Calculated properties

compound & symmetry & system & method & remark & nearest-neighbour Ca–P distance, charge state 0 [Å] & Ca dopant offset from the lattice site at q = 0 [Å] & nearest-neighbour Ca–P distance, charge state -1 [Å] & Ca dopant offset from the lattice site at q = -1 [Å] \\
\hline
InAlP2 & P-4m2 & Ca on In's site & DD-RSH-CAM & this charge state isn't settled & 2.70 & 0.20 & 2.68 & 0.01 \\